orthorhombic Mg2AgAl in Cmcm; r²SCAN; reflectance (450 nm) 79 %; reflectance (550 nm) 78 %; reflectance (633 nm) 77 %; reflectance (650 nm) 76 %
cubic YPdZn4 in F-43m; r²SCAN; reflectance (450 nm) 46 %; reflectance (550 nm) 69 %; reflectance (633 nm) 68 %; reflectance (650 nm) 66 %